Calculated properties

Within r²SCAN+rVV10, a vacuum-separated Hf0.5Zr0.5O2 (001) slab containing 8 cation layers and constructed from the monoclinic structure (space group P21/c) (Hf and Zr in alternate planes, with 2 H2O taken up on each face per 27 Å² cell) (remark: not checked against measurements; sensitive to the arrangement of H) is found to have a cation interlayer relaxation Δd_7,8 vs. bulk (counted from the higher-E_vac surface) of 1.0 %.